Calculated properties

Calculations on a free-standing (112) slab, 0.66 nm thick, of niobium phosphide (I41md) (6 atomic layers, unlike faces with the top one Nb-terminated, with 3.4 F atoms/nm² adsorbed in an ordered layer on the top face, 300 K, current along [1-10]) with RPBE on rescaled r2SCAN geometries (remark: not checked against measurements; functionals differ widely on its moments) yield a ballistic conductance per unit width at E − E_F = -0.2 eV of 1.40 G₀/nm, a ballistic conductance per unit width at E − E_F = -0.1 eV of 1.96 G₀/nm, a ballistic conductance per unit width at E − E_F = +0.1 eV of 3.43 G₀/nm and a ballistic conductance per unit width at E − E_F = +0.2 eV of 3.36 G₀/nm.
Calculations on a free-standing (111) slab, 2.31 nm thick, of titanium aluminide (P4/mmm) (indices of the four-atom cell, 10 atomic layers, 300 K, current along [1-10]) with RPBE on rescaled r2SCAN geometries (remark: not checked against measurements; a lower magnetic state may have been missed; functionals differ widely on its moments) yield a ballistic conductance per unit width at E − E_F = -0.2 eV of 17.6 G₀/nm, a ballistic conductance per unit width at E − E_F = -0.1 eV of 17.1 G₀/nm, a ballistic conductance per unit width at E − E_F = +0.1 eV of 15.6 G₀/nm and a ballistic conductance per unit width at E − E_F = +0.2 eV of 15.3 G₀/nm.
With PBEsol + non-self-consistent spin-orbit coupling on rescaled r2SCAN geometries, we obtain for a free-standing (010) slab, 0.46 nm thick, of rhodium silicide (Pnma) (3 atomic layers, 300 K, current along [001]) (remark: not checked against measurements; functionals differ widely on its moments; run without spin, though it may be magnetic) a ballistic conductance per unit width at E − E_F = -0.2 eV of 2.86 G₀/nm, a ballistic conductance per unit width at E − E_F = -0.1 eV of 2.61 G₀/nm, a ballistic conductance per unit width at E − E_F = +0.1 eV of 3.07 G₀/nm and a ballistic conductance per unit width at E − E_F = +0.2 eV of 2.91 G₀/nm.
Calculations on a free-standing (0001) slab, 0.89 nm thick, of rhenium (P63/mmc) (4 atomic layers, 300 K, current along [11-20]) with PBEsol on rescaled r2SCAN geometries (remark: not checked against measurements) yield a ballistic conductance per unit width at E − E_F = -0.2 eV of 16.9 G₀/nm, a ballistic conductance per unit width at E − E_F = -0.1 eV of 15.9 G₀/nm, a ballistic conductance per unit width at E − E_F = +0.1 eV of 12.5 G₀/nm and a ballistic conductance per unit width at E − E_F = +0.2 eV of 12.3 G₀/nm.
With DFT (r2SCAN), we obtain for a free-standing (111) slab, 0.49 nm thick, of triniobium aluminide (Pm-3n) (7 atomic layers, both faces Al-terminated, 300 K, current along [10-1]) (remark: not checked against measurements) a ballistic conductance per unit width at E − E_F = -0.2 eV of 4.27 G₀/nm, a ballistic conductance per unit width at E − E_F = -0.1 eV of 3.87 G₀/nm, a ballistic conductance per unit width at E − E_F = +0.1 eV of 2.04 G₀/nm and a ballistic conductance per unit width at E − E_F = +0.2 eV of 2.36 G₀/nm.
Calculations on a free-standing (001) slab, 3.14 nm thick, of iridium monosilicide (Pnma) (40 atomic layers, both faces Si-terminated and cut 0.89 Å above the next Ir layer, 300 K, current along [100]) with PBEsol on rescaled r2SCAN geometries (remark: not checked against measurements) yield a ballistic conductance per unit width at E − E_F = -0.2 eV of 8.48 G₀/nm, a ballistic conductance per unit width at E − E_F = -0.1 eV of 6.68 G₀/nm, a ballistic conductance per unit width at E − E_F = +0.1 eV of 5.56 G₀/nm and a ballistic conductance per unit width at E − E_F = +0.2 eV of 5.60 G₀/nm.
With DFT (r2SCAN), we obtain for a free-standing (111) slab, 1.24 nm thick, of nickel disilicide (Fm-3m) (12 atomic layers, both faces Si-terminated and cut 0.78 Å above the next Ni layer, with 8 N atoms/nm² adsorbed in an ordered layer on the top face, 300 K, current along [10-1]) (remark: not checked against measurements; the adsorbed layer is unstable against desorbing as molecules) a width-normalised Sharvin conductance G_Sh/W of 5.60 G₀/nm, a ballistic conductance per unit cross-sectional area of 0.349 ×10¹⁵ S/m², an area-normalized ballistic conductance relative to bulk of 0.633, a bulk-normalized conductivity (CRTA, same τ as bulk) of 0.423 and a ballistic conductance relative to the clean film along the same crystal direction of 0.713.
With DFT (r2SCAN), we obtain for a free-standing (110) slab, 1.27 nm thick, of zirconium trialuminide (I4/mmm) (D023 structure, 9 atomic layers, both faces Al-terminated, 300 K, current along [1-1-1]) (remark: not checked against measurements) a ballistic conductance per unit width at E − E_F = -0.2 eV of 4.88 G₀/nm, a ballistic conductance per unit width at E − E_F = -0.1 eV of 5.06 G₀/nm, a ballistic conductance per unit width at E − E_F = +0.1 eV of 4.90 G₀/nm and a ballistic conductance per unit width at E − E_F = +0.2 eV of 5.34 G₀/nm.
Calculations on a free-standing (0001) slab, 3.02 nm thick, of molybdenum phosphide (P-6m2) (19 atomic layers, both faces Mo-terminated, with 5.5 H atoms/nm² adsorbed in an ordered layer on the top face, 300 K, current along [1-100]) with PBEsol + non-self-consistent spin-orbit coupling on rescaled r2SCAN geometries (remark: not checked against measurements) yield a width-normalised Sharvin conductance G_Sh/W of 22.2 G₀/nm, a ballistic conductance per unit cross-sectional area of 0.573 ×10¹⁵ S/m², an area-normalized ballistic conductance relative to bulk of 0.925, a bulk-normalized conductivity (CRTA, same τ as bulk) of 0.620 and a ballistic conductance relative to the clean film along the same crystal direction of 0.922.
With DFT (r2SCAN), we obtain for a free-standing (10-10) slab, 0.78 nm thick, of tantalum disilicide (P6222) (11 atomic layers, both faces Si-terminated and cut 0.66 Å above the next Si layer, 300 K, current along [1-210]) (remark: not checked against measurements) a ballistic conductance per unit width at E − E_F = -0.2 eV of 4.08 G₀/nm, a ballistic conductance per unit width at E − E_F = -0.1 eV of 2.48 G₀/nm, a ballistic conductance per unit width at E − E_F = +0.1 eV of 2.99 G₀/nm and a ballistic conductance per unit width at E − E_F = +0.2 eV of 2.24 G₀/nm.
Calculations on a free-standing (001) slab, 0.4 nm thick, of dimolybdenum nitride (I41/amd) (6 atomic layers, 300 K, current along the less conductive in-plane <100> axis) with RPBE on rescaled r2SCAN geometries (remark: not checked against measurements) yield a ballistic conductance per unit width at E − E_F = -0.1 eV of 1.19 G₀/nm.
Calculations on a free-standing 1.19 nm thick (0001) film of Co (P63/mmc) (6 atomic layers, with 9.6 F atoms/nm² adsorbed in an ordered layer on the top face, 300 K, current along [11-20]) with DFT (PBEsol) (remark: not checked against measurements) yield a width-normalised Sharvin conductance G_Sh/W of 14.0 G₀/nm, a ballistic conductance per unit cross-sectional area of 0.913 ×10¹⁵ S/m², an area-normalized ballistic conductance relative to bulk of 0.818, a bulk-normalized conductivity (CRTA, same τ as bulk) of 0.715 and a ratio of majority-spin to total ballistic conductance of 43 %.
With PBEsol on rescaled r2SCAN geometries, we obtain for a free-standing (100) slab, 0.63 nm thick, of Cu3Al (Pmmn) (with the a axis shorter than b, 3 atomic layers, 300 K, current along [010]) (remark: not checked against measurements) a ballistic conductance per unit width at E − E_F = -0.2 eV of 8.89 G₀/nm, a ballistic conductance per unit width at E − E_F = -0.1 eV of 9.11 G₀/nm, a ballistic conductance per unit width at E − E_F = +0.1 eV of 9.11 G₀/nm and a ballistic conductance per unit width at E − E_F = +0.2 eV of 9.03 G₀/nm.
With DFT (r2SCAN), we obtain for a free-standing (100) slab, 0.7 nm thick, of Ru2Si (Pnma) (16 atomic layers, both faces Ru-terminated and cut 0.18 Å above the next Si layer, 300 K, current along [001]) (remark: not checked against measurements; magnetic here, unlike the bulk, perhaps spuriously; functionals differ widely on its moments) a width-normalised Sharvin conductance G_Sh/W of 2.89 G₀/nm, a ballistic conductance per unit cross-sectional area of 0.318 ×10¹⁵ S/m², an area-normalized ballistic conductance relative to bulk of 0.588, a bulk-normalized conductivity (CRTA, same τ as bulk) of 0.306 and a ratio of majority-spin to total ballistic conductance of 65 %.
With PBEsol on rescaled r2SCAN geometries, we obtain for a free-standing (11-20) slab, 0.21 nm thick, of Pd2Al3 (P-3m1) (1 atomic layer, 300 K, current along [1-100]) (remark: not checked against measurements) a ballistic conductance per unit width at E − E_F = -0.2 eV of 2.53 G₀/nm, a ballistic conductance per unit width at E − E_F = -0.1 eV of 2.68 G₀/nm, a ballistic conductance per unit width at E − E_F = +0.1 eV of 2.98 G₀/nm and a ballistic conductance per unit width at E − E_F = +0.2 eV of 2.86 G₀/nm.
Calculations on a free-standing 3.95 nm thick (110) film of OsSi (Pm-3m) (19 atomic layers, 300 K, current along [001]) with PBEsol + non-self-consistent spin-orbit coupling on rescaled r2SCAN geometries (remark: not checked against measurements) yield a ballistic conductance per unit width at E − E_F = -0.2 eV of 23.9 G₀/nm, a ballistic conductance per unit width at E − E_F = -0.1 eV of 22.6 G₀/nm, a ballistic conductance per unit width at E − E_F = +0.1 eV of 20.4 G₀/nm and a ballistic conductance per unit width at E − E_F = +0.2 eV of 22.0 G₀/nm.
Calculations on a free-standing (110) slab, 1.3 nm thick, of scandium trialuminide (Pm-3m) (9 atomic layers, both faces Al-terminated, with 4.2 H atoms/nm² adsorbed in an ordered layer on the top face, 300 K, current along [001]) with RPBE on rescaled r2SCAN geometries (remark: not checked against measurements) yield a ballistic conductance per unit width at E − E_F = -0.2 eV of 9.14 G₀/nm, a ballistic conductance per unit width at E − E_F = -0.1 eV of 10.0 G₀/nm, a ballistic conductance per unit width at E − E_F = +0.1 eV of 8.92 G₀/nm and a ballistic conductance per unit width at E − E_F = +0.2 eV of 8.63 G₀/nm.
With RPBE on rescaled r2SCAN geometries, we obtain for a free-standing (10-11) slab, 1.13 nm thick, of niobium disilicide (P6222) (29 atomic layers, both faces Si-terminated and cut 0.67 Å above the next Si layer, 300 K, current along [1-210]) (remark: not checked against measurements; partly reconstructed from the ideal cut) a width-normalised Sharvin conductance G_Sh/W of 2.25 G₀/nm, a ballistic conductance per unit cross-sectional area of 0.153 ×10¹⁵ S/m², an area-normalized ballistic conductance relative to bulk of 0.432 and a bulk-normalized conductivity (CRTA, same τ as bulk) of 0.213.
Calculations on a free-standing (111) slab, 1.53 nm thick, of Al2Sc (Fd-3m) (13 atomic layers, both faces Al-terminated and cut 1.64 Å above the next Sc layer, 300 K, current along [10-1]) with RPBE on rescaled r2SCAN geometries (remark: not checked against measurements) yield a width-normalised Sharvin conductance G_Sh/W of 7.86 G₀/nm, a ballistic conductance per unit cross-sectional area of 0.394 ×10¹⁵ S/m², an area-normalized ballistic conductance relative to bulk of 0.739 and a bulk-normalized conductivity (CRTA, same τ as bulk) of 0.632.
Calculations on a free-standing 1.47 nm thick (0001) film of Ta2N (P-3m1) (9 atomic layers, both faces Ta-terminated and cut 1.26 Å above the next N layer, 300 K, current along [11-20]) with DFT (r2SCAN) (remark: not checked against measurements) yield a ballistic conductance per unit width at E − E_F = -0.2 eV of 8.50 G₀/nm, a ballistic conductance per unit width at E − E_F = -0.1 eV of 8.22 G₀/nm, a ballistic conductance per unit width at E − E_F = +0.1 eV of 9.58 G₀/nm and a ballistic conductance per unit width at E − E_F = +0.2 eV of 11.8 G₀/nm.
With RPBE on rescaled r2SCAN geometries, we obtain for a free-standing (110) slab, 1.86 nm thick, of cobalt monosilicide (P213) (36 atomic layers, both faces Si-terminated and cut 0.58 Å above the next Co/Si layer, 300 K, current along [1-10]) (remark: not checked against measurements; functionals differ widely on its moments) a width-normalised Sharvin conductance G_Sh/W of 4.63 G₀/nm, a ballistic conductance per unit cross-sectional area of 0.190 ×10¹⁵ S/m², an area-normalized ballistic conductance relative to bulk of 2.52, a bulk-normalized conductivity (CRTA, same τ as bulk) of 1.93 and a ratio of majority-spin to total ballistic conductance of 63 %.
With PBEsol on rescaled r2SCAN geometries, we obtain for a free-standing (100) slab, 0.22 nm thick, of tantalum nitride (Fm-3m) (1 atomic layer, 300 K, current along [011]) (remark: not checked against measurements) a width-normalised Sharvin conductance G_Sh/W of 5.72 G₀/nm, a ballistic conductance per unit cross-sectional area of 2.03 ×10¹⁵ S/m², an area-normalized ballistic conductance relative to bulk of 1.22, a bulk-normalized conductivity (CRTA, same τ as bulk) of 0.820 and a ratio of majority-spin to total ballistic conductance of 52 %.
Calculations on a free-standing 1.16 nm thick (100) film of Mo3Si (Pm-3n) (9 atomic layers, both faces Mo/Si-terminated, 300 K, current along the less conductive in-plane <100> axis) with PBEsol on rescaled r2SCAN geometries (remark: not checked against measurements) yield a width-normalised Sharvin conductance G_Sh/W of 10.4 G₀/nm, a ballistic conductance per unit cross-sectional area of 0.695 ×10¹⁵ S/m², an area-normalized ballistic conductance relative to bulk of 0.858 and a bulk-normalized conductivity (CRTA, same τ as bulk) of 0.577.
Calculations on a free-standing (100) slab, 0.73 nm thick, of PtAl (P213) (6 atomic layers, both faces Al/Pt-terminated and cut 0.92 Å above the next Al/Pt layer, with 4.2 N atoms/nm² adsorbed in an ordered layer on the top face, 300 K, current along the more conductive in-plane <100> axis) with RPBE on rescaled r2SCAN geometries (remark: not checked against measurements) yield a ballistic conductance per unit width at E − E_F = -0.2 eV of 3.18 G₀/nm, a ballistic conductance per unit width at E − E_F = -0.1 eV of 3.02 G₀/nm, a ballistic conductance per unit width at E − E_F = +0.1 eV of 3.70 G₀/nm and a ballistic conductance per unit width at E − E_F = +0.2 eV of 2.91 G₀/nm.
Calculations on a free-standing (101) slab, 0.78 nm thick, of ditantalum silicide (I4/mcm) (12 atomic layers, both faces Ta-terminated and cut 0.34 Å above the next Si layer, 300 K, current along [010]) with PBEsol on rescaled r2SCAN geometries (remark: not checked against measurements) yield a ballistic conductance per unit width at E − E_F = -0.2 eV of 3.92 G₀/nm, a ballistic conductance per unit width at E − E_F = -0.1 eV of 4.02 G₀/nm, a ballistic conductance per unit width at E − E_F = +0.1 eV of 3.85 G₀/nm and a ballistic conductance per unit width at E − E_F = +0.2 eV of 3.97 G₀/nm.
With PBEsol on rescaled r2SCAN geometries, we obtain for a free-standing (100) slab, 0.68 nm thick, of hafnium nitride (Fm-3m) (3 atomic layers, 300 K, current along [011]) (remark: not checked against measurements) a ballistic conductance per unit width at E − E_F = -0.2 eV of 6.89 G₀/nm, a ballistic conductance per unit width at E − E_F = -0.1 eV of 7.67 G₀/nm, a ballistic conductance per unit width at E − E_F = +0.1 eV of 9.16 G₀/nm and a ballistic conductance per unit width at E − E_F = +0.2 eV of 9.32 G₀/nm.
Calculations on a free-standing (0001) slab, 0.65 nm thick, of osmium (P63/mmc) (3 atomic layers, with 7.7 F atoms/nm² adsorbed in an ordered layer on the top face, 300 K, current along [1-100]) with PBEsol on rescaled r2SCAN geometries (remark: not checked against measurements) yield a width-normalised Sharvin conductance G_Sh/W of 9.44 G₀/nm, a ballistic conductance per unit cross-sectional area of 1.13 ×10¹⁵ S/m², an area-normalized ballistic conductance relative to bulk of 0.997, a bulk-normalized conductivity (CRTA, same τ as bulk) of 0.884 and a ballistic conductance relative to the clean film along the same crystal direction of 0.768.
With RPBE on rescaled r2SCAN geometries, we obtain for a free-standing (010) slab, 3.16 nm thick, of hafnium disilicide (Cmcm) (21 atomic layers, both faces Si-terminated and cut 2.10 Å above the next Hf layer, 300 K, current along [100]) (remark: not checked against measurements) a width-normalised Sharvin conductance G_Sh/W of 15.5 G₀/nm, a ballistic conductance per unit cross-sectional area of 0.376 ×10¹⁵ S/m², an area-normalized ballistic conductance relative to bulk of 0.992 and a bulk-normalized conductivity (CRTA, same τ as bulk) of 0.867.
With DFT (r2SCAN), we obtain for a free-standing (100) slab, 0.8 nm thick, of copper dialuminide (I4/mcm) (8 atomic layers, both faces Al-terminated and cut 1.09 Å above the next Al layer, with 3.5 N atoms/nm² adsorbed in an ordered layer on the top face, 300 K, current along [010]) (remark: not checked against measurements; partly reconstructed from the ideal cut) a ballistic conductance per unit width at E − E_F = -0.2 eV of 5.01 G₀/nm, a ballistic conductance per unit width at E − E_F = -0.1 eV of 5.62 G₀/nm, a ballistic conductance per unit width at E − E_F = +0.1 eV of 5.23 G₀/nm and a ballistic conductance per unit width at E − E_F = +0.2 eV of 4.77 G₀/nm.
Calculations on a free-standing (110) slab, 2.2 nm thick, of Os2Al3 (I4/mmm) (10 atomic layers, 300 K, current along [1-1-1]) with PBEsol + non-self-consistent spin-orbit coupling on rescaled r2SCAN geometries (remark: not checked against measurements) yield a width-normalised Sharvin conductance G_Sh/W of 6.73 G₀/nm, a ballistic conductance per unit cross-sectional area of 0.238 ×10¹⁵ S/m², an area-normalized ballistic conductance relative to bulk of 0.823 and a bulk-normalized conductivity (CRTA, same τ as bulk) of 0.444.
With RPBE on rescaled r2SCAN geometries, we obtain for a free-standing (100) slab, 1.67 nm thick, of platinum dialuminide (Fm-3m) (11 atomic layers, both faces Al-terminated, 300 K, current along [011]) (remark: not checked against measurements) a ballistic conductance per unit width at E − E_F = -0.2 eV of 16.1 G₀/nm, a ballistic conductance per unit width at E − E_F = -0.1 eV of 15.9 G₀/nm, a ballistic conductance per unit width at E − E_F = +0.1 eV of 16.2 G₀/nm and a ballistic conductance per unit width at E − E_F = +0.2 eV of 16.6 G₀/nm.
Calculations on a free-standing (101) slab, 0.66 nm thick, of diplatinum silicide (I4/mmm) (6 atomic layers, both faces Pt-terminated and cut 0.82 Å above the next Si layer, 300 K, current along [010]) with RPBE on rescaled r2SCAN geometries (remark: not checked against measurements) yield a width-normalised Sharvin conductance G_Sh/W of 4.15 G₀/nm, a ballistic conductance per unit cross-sectional area of 0.483 ×10¹⁵ S/m², an area-normalized ballistic conductance relative to bulk of 0.988 and a bulk-normalized conductivity (CRTA, same τ as bulk) of 0.925.